{"compound": "triclinic HfS2I2", "space_group": "P-1", "method": "vdW-DF3-opt1", "remark": "doubtful: it includes the strain energy of another functional's geometry", "formation energy [eV per atom]": -1.22}
{"compound": "ZrV3S5Te3", "space_group": "P3m1", "method": "rev-vdW-DF2", "remark": "doubtful", "formation energy [eV per atom]": -0.82}
{"compound": "trigonal Sn2GeSe6", "space_group": "P-3m1", "method": "TPSS", "remark": "doubtful: it includes the strain energy of another functional's geometry", "formation energy [eV per atom]": -0.31}
{"compound": "LiVPO5", "space_group": "C2/m", "method": "DFT-r2SCAN", "formation energy [eV per atom]": -2.51}
{"compound": "triclinic C2H4FNO", "space_group": "P-1", "method": "DFT-r2SCAN", "remark": "doubtful: it includes the strain energy of another functional's geometry", "formation energy [eV per atom]": -0.67}
{"compound": "NbNi2Rh3Al2", "space_group": "P3m1", "method": "DFT-r2SCAN", "formation energy [eV per atom]": -0.49}
{"compound": "monoclinic ScHf2NbC4", "space_group": "P2/m", "method": "PET-OMAD-S (machine-learned potential)", "formation energy [eV per atom]": -0.83}
{"compound": "hexagonal Zr6GaSi", "space_group": "P-6m2", "method": "PET-OMAD-S (machine-learned potential)", "formation energy [eV per atom]": -0.39}
{"compound": "tetragonal ScV2Ga4", "space_group": "I4/mmm", "method": "vdW-DF-cx", "remark": "doubtful: it includes the strain energy of another functional's geometry", "formation energy [eV per atom]": -0.43}
{"compound": "cubic LiTaRuSi", "space_group": "F-43m", "method": "DFT-PBEsol", "formation energy [eV per atom]": -0.52}
{"compound": "rhombohedral Cu3NbSe3Te", "space_group": "R3m", "method": "SCAN", "remark": "doubtful: it includes the strain energy of another functional's geometry", "formation energy [eV per atom]": -0.51}
{"compound": "orthorhombic Fe2Co3Pt2Ni", "space_group": "Amm2", "method": "DFT-PBEsol", "formation energy [eV per atom]": -0.02}
{"compound": "W4SeTe7", "space_group": "P3m1", "method": "DFT (LDA)", "remark": "doubtful: it includes the strain energy of another functional's geometry", "formation energy [eV per atom]": -0.15}
{"compound": "rhombohedral Mg4Au3In", "space_group": "R-3m", "method": "r2SCAN+rVV10", "remark": "doubtful: it includes the strain energy of another functional's geometry", "formation energy [eV per atom]": -0.48}
{"compound": "trigonal AuPd2NiSn2", "space_group": "P3m1", "method": "DFT-r2SCAN", "formation energy [eV per atom]": -0.26}
{"compound": "Fe4Ir2GaSi", "space_group": "P-4m2", "method": "DFT-r2SCAN", "formation energy [eV per atom]": -0.32}
{"compound": "low-cristobalite AlPO4", "method": "TPSS", "remark": "doubtful: it includes the strain energy of another functional's geometry", "formation energy [eV per atom]": -2.69, "expt.": "AlPO4 (berlinite, hexagonal, P3121): formation enthalpy = -1734 kJ/mol (298 K)"}
{"compound": "Ta2MoCrN4", "space_group": "P-6m2", "method": "DFT-PBEsol", "formation energy [eV per atom]": -0.82}
{"compound": "hexagonal Ti4InSiC2", "space_group": "P-6m2", "method": "DFT-PBEsol", "formation energy [eV per atom]": -0.82}
{"compound": "tetragonal Na2CdSiSe4", "space_group": "I-42m", "method": "WC", "formation energy [eV per atom]": -0.70}
{"compound": "Hf4TiCr", "space_group": "Amm2", "method": "PET-OMat-S (machine-learned potential)", "formation energy [eV per atom]": 0.11}
{"compound": "CI3F3Ge", "space_group": "C2/m", "method": "r2SCAN+D3(BJ)-ATM", "formation energy [eV per atom]": -1.13}
{"compound": "Zr3SnSi", "space_group": "Cmmm", "method": "DFT (LDA)", "remark": "doubtful: it includes the strain energy of another functional's geometry", "formation energy [eV per atom]": -0.76}
{"compound": "monoclinic Sn4GeSi3", "space_group": "Cm", "method": "LAK", "remark": "doubtful: it includes the strain energy of another functional's geometry", "formation energy [eV per atom]": 0.19}
{"compound": "In5AlP5Bi", "space_group": "P3m1", "method": "PET-OMAD-S (machine-learned potential)", "formation energy [eV per atom]": -0.16}
{"compound": "orthorhombic Sr12Ag2AlIn", "space_group": "Cmmm", "method": "DFT-PBEsol", "formation energy [eV per atom]": -0.12}
{"compound": "ZrSe2", "space_group": "R-3m", "method": "RPA@r2SCAN", "formation energy [eV per atom]": -1.49}
{"compound": "tetragonal SrPd2CdAl", "space_group": "I-4m2", "method": "DFT-PBEsol", "formation energy [eV per atom]": -0.53}
{"compound": "trigonal VSn2PtTe8", "space_group": "P-3m1", "method": "rev-vdW-DF2", "formation energy [eV per atom]": -0.19}
{"compound": "Ga2Al2N3Sb", "space_group": "R3m", "method": "PET-MAD-S 1.6 (machine-learned potential)", "formation energy [eV per atom]": -0.64}
{"compound": "cubic KHgBr3", "space_group": "Pm-3m", "method": "DFT-PBEsol", "formation energy [eV per atom]": -1.05, "expt.": "KHgBr3 (phase not stated): formation enthalpy = -550.2 kJ/mol"}
{"compound": "cubic PtNi3Al4", "space_group": "Im-3m", "method": "DFT-r2SCAN", "formation energy [eV per atom]": -0.74}